{"formula": "Mn₃WB₄", "sg": "Pm", "xc": "r²SCAN+DMFT at 600 K with a fixed double counting, paramagnetic", "paramagnetic DMFT band gap [eV]": 0.0, "maximum instantaneous local moment along a single axis (DMFT) [μ_B]": 2.37, "max. long-lived local moment mz (DMFT, PM phase) [μ_B]": 1.55}
{"formula": "Al₃Co₄Fe", "sg": "P4/mmm", "case": "u: 3.2, j: 0.4, double counting: fixed, bands: r2scan, kelvin: 600", "xc": "r²SCAN+DMFT at 600 K with U = 3.2 eV, J = 0.4 eV and a fixed double counting, paramagnetic", "paramagnetic DMFT band gap [eV]": 0.0, "max. long-lived local moment mz (DMFT, PM phase) [μ_B]": 1.00, "maximum instantaneous local moment along a single axis (DMFT) [μ_B]": 1.86}
{"formula": "Al₆Fe₅", "sg": "I4/mmm", "case": "double counting: fixed, kelvin: 600", "xc": "r²SCAN+DMFT at 600 K with a fixed double counting, paramagnetic", "paramagnetic DMFT band gap [eV]": 0.0}
{"formula": "Co₂Fe₈Si", "sg": "C2/m", "xc": "PBEsol+DMFT at 600 K with a fixed double counting, paramagnetic", "paramagnetic DMFT band gap [eV]": 0.0, "maximum instantaneous local moment along a single axis (DMFT) [μ_B]": 2.55, "max. long-lived local moment mz (DMFT, PM phase) [μ_B]": 2.19}
{"formula": "Ti3C2 MXene", "sg": "P63/mmc", "xc": "PBEsol+DMFT at 600 K with a fixed double counting, paramagnetic", "paramagnetic DMFT band gap [eV]": 0.0, "ratio of the DMFT effective mass to the band mass": 1.14, "DMFT Sommerfeld coefficient per mole of formula units [mJ/(mol K²)]": 3.7, "maximum instantaneous local moment along a single axis (DMFT) [μ_B]": 1.55, "max. long-lived local moment mz (DMFT, PM phase) [μ_B]": 0.05}
{"formula": "Zr3Cr2Ga6", "sg": "Pmmn", "case": "j: 0.35, double counting: fixed, bands: pbesol, kelvin: 600", "xc": "PBEsol+DMFT at 600 K with J = 0.35 eV and a fixed double counting, paramagnetic", "paramagnetic DMFT band gap [eV]": 0.0, "ratio of the DMFT effective mass to the band mass": 1.24, "DMFT Sommerfeld coefficient per mole of formula units [mJ/(mol K²)]": 16.9, "max. long-lived local moment mz (DMFT, PM phase) [μ_B]": 0.34, "maximum instantaneous local moment along a single axis (DMFT) [μ_B]": 1.85}
{"formula": "Co3In2O8", "sg": "C2/m", "xc": "r²SCAN+DMFT at 600 K with a fixed double counting, paramagnetic", "paramagnetic DMFT band gap [eV]": 0.0, "ratio of the DMFT effective mass to the band mass": 1.42, "DMFT Sommerfeld coefficient per mole of formula units [mJ/(mol K²)]": 39.6, "equal-time local moment from DMFT [μ_B]": 1.225, "long-time μ_loc (DMFT) [μ_B]": 0.33}
{"formula": "ditungsten carbide", "sg": "Pbcn", "xc": "PBEsol+DMFT at 600 K with a fixed double counting, paramagnetic", "paramagnetic DMFT band gap [eV]": 0.0, "ratio of the DMFT effective mass to the band mass": 1.09, "DMFT Sommerfeld coefficient per mole of formula units [mJ/(mol K²)]": 3.7, "maximum instantaneous local moment along a single axis (DMFT) [μ_B]": 1.71, "max. long-lived local moment mz (DMFT, PM phase) [μ_B]": 0.03, "observed": "band gap = 0 eV (orthorhombic, metallic, no gap)"}